Calculated properties

| compound | case | functional | minimum N(molecule)–Pt(surface) distance [Å] | minimum Hf(molecule)–Pt(surface) distance [Å] | vertical position of the precursor's Hf atom relative to the topmost non-hydrogen atom of the unperturbed layer, positive above [Å] | net molecular charge in the adsorbed state (Bader partitioning) [e] |
|---|---|---|---|---|---|---|
| bare platinum(111) | tetrakis(dimethylamido)hafnium adsorbed on a full inhibitor layer of bis(dimethylamino)dimethylsilane (bound by SiMe2(NMe2)2 → SiC6H17N2* + ½ H2; 1.2 per nm²), less one molecule per cell,, 1.67 nm² periodic slab model | r²SCAN+rVV10 | 2.09 | 2.79 | -2.2 | 0.57 |